Zn3In4 in P6/mmm, #191; r²SCAN; Zn-site Vzz: 6.13 ×10²¹ V/m²; zinc electric field gradient (EFG) asymmetry parameter: 0.82; absolute value of the nuclear quadrupole coupling constant of zinc: 18.1 MHz; frequency of the uppermost Zn NQR line: 4.93 MHz
Tl3NbF8 in P63mc; r²SCAN; Tl-site Vzz: -5.40 ×10²¹ V/m²; thallium electric field gradient (EFG) asymmetry parameter: 0.27; Nb-site Vzz: -6.59 ×10²¹ V/m²; niobium electric field gradient (EFG) asymmetry parameter: 0.00; absolute value of the nuclear quadrupole coupling constant of niobium: 51.0 MHz; frequency of the uppermost Nb NQR line: 8.50 MHz
KMo3S3 in P6_3/m, #176; r2SCAN+rVV10; K-site Vzz: 0.52 ×10²¹ V/m²; potassium electric field gradient (EFG) asymmetry parameter: 0.00; absolute value of the nuclear quadrupole coupling constant of potassium: 0.759 MHz; frequency of the uppermost K NQR line: 0.380 MHz; Mo-site Vzz: 6.76 ×10²¹ V/m²; molybdenum electric field gradient (EFG) asymmetry parameter: 0.85
ScNbNi4Al2 in P4/mmm, #123; r²SCAN; Sc-site Vzz: -0.34 ×10²¹ V/m²; scandium electric field gradient (EFG) asymmetry parameter: 0.00; absolute value of the nuclear quadrupole coupling constant of scandium: 1.81 MHz; frequency of the uppermost Sc NQR line: 0.388 MHz; Nb-site Vzz: -0.11 ×10²¹ V/m²; niobium electric field gradient (EFG) asymmetry parameter: 0.00
Ba2LaAg5O6 in C2/m; r²SCAN; Ba-site Vzz: -3.52 ×10²¹ V/m²; barium electric field gradient (EFG) asymmetry parameter: 0.76; absolute value of the nuclear quadrupole coupling constant of barium: 20.1 MHz; frequency of the uppermost Ba NQR line: 11.0 MHz; La-site Vzz: 8.86 ×10²¹ V/m²; lanthanum electric field gradient (EFG) asymmetry parameter: 0.19
Ca3Pd4Sn2 in C2/m, #12; r²SCAN; Sn-site Vzz: 13.9 ×10²¹ V/m²; tin electric field gradient (EFG) asymmetry parameter: 0.20
alpha-CdSO4; r²SCAN; Cd-site Vzz: 9.29 ×10²¹ V/m²; cadmium electric field gradient (EFG) asymmetry parameter: 0.23; S-site Vzz: -1.11 ×10²¹ V/m²; sulfur electric field gradient (EFG) asymmetry parameter: 0.35; absolute value of the nuclear quadrupole coupling constant of sulfur: 1.86 MHz; frequency of the uppermost S NQR line: 0.947 MHz
TiW in P4/nmm, #129; r²SCAN; Ti-site Vzz: -0.03 ×10²¹ V/m²; W-site Vzz: 1.67 ×10²¹ V/m²; tungsten electric field gradient (EFG) asymmetry parameter: 0.00
SrHfP2 in R3m, #160; r²SCAN; Sr-site Vzz: -7.24 ×10²¹ V/m²; strontium electric field gradient (EFG) asymmetry parameter: 0.00; absolute value of the nuclear quadrupole coupling constant of strontium: 53.4 MHz; frequency of the uppermost Sr NQR line: 8.90 MHz; Hf-site Vzz: -5.56 ×10²¹ V/m²; hafnium electric field gradient (EFG) asymmetry parameter: 0.00
HgInVCl6 in C2, #5; r2SCAN+U+rVV10; In-site Vzz: 2.22 ×10²¹ V/m²; indium electric field gradient (EFG) asymmetry parameter: 0.55; absolute value of the nuclear quadrupole coupling constant of indium: 41.4 MHz; frequency of the uppermost In NQR line: 6.73 MHz; V-site Vzz: 6.80 ×10²¹ V/m²; vanadium electric field gradient (EFG) asymmetry parameter: 0.85
ScHfRuRh in P4mm, #99; r²SCAN; Sc-site Vzz: 0.10 ×10²¹ V/m²; scandium electric field gradient (EFG) asymmetry parameter: 0.00; absolute value of the nuclear quadrupole coupling constant of scandium: 0.536 MHz; frequency of the uppermost Sc NQR line: 0.115 MHz; Hf-site Vzz: 2.90 ×10²¹ V/m²; hafnium electric field gradient (EFG) asymmetry parameter: 0.00
MgZn6V12O24 in P1, #1; r2SCAN+U; Mg-site Vzz: -0.68 ×10²¹ V/m²; magnesium electric field gradient (EFG) asymmetry parameter: 0.66; absolute value of the nuclear quadrupole coupling constant of magnesium: 3.25 MHz; frequency of the uppermost Mg NQR line: 0.911 MHz
Y7Co2Se2 in Imm2, #44; r²SCAN; Co-site Vzz: 5.93 ×10²¹ V/m²; cobalt electric field gradient (EFG) asymmetry parameter: 0.15; absolute value of the nuclear quadrupole coupling constant of cobalt: 60.2 MHz; frequency of the uppermost Co NQR line: 12.9 MHz
Sr2Pt4AgGe3 in P-4m2, #115; r²SCAN; Sr-site Vzz: 1.83 ×10²¹ V/m²; strontium electric field gradient (EFG) asymmetry parameter: 0.33; absolute value of the nuclear quadrupole coupling constant of strontium: 13.5 MHz; frequency of the uppermost Sr NQR line: 2.23 MHz; Ag-site Vzz: 2.82 ×10²¹ V/m²; silver electric field gradient (EFG) asymmetry parameter: 0.00
NaBa4Sb3O12 in Im-3m; r²SCAN; Na-site Vzz: 0.00 ×10²¹ V/m²; Ba-site Vzz: -0.80 ×10²¹ V/m²; barium electric field gradient (EFG) asymmetry parameter: 0.00; absolute value of the nuclear quadrupole coupling constant of barium: 4.55 MHz; frequency of the uppermost Ba NQR line: 2.28 MHz; Sb-site Vzz: -33.0 ×10²¹ V/m²
HfPdAl in P-62m, #189; r²SCAN; Hf-site Vzz: 9.23 ×10²¹ V/m²; hafnium electric field gradient (EFG) asymmetry parameter: 0.38; absolute value of the nuclear quadrupole coupling constant of hafnium: 752 MHz; frequency of the uppermost Hf NQR line: 159 MHz; Al-site Vzz: 0.92 ×10²¹ V/m²; aluminum electric field gradient (EFG) asymmetry parameter: 0.54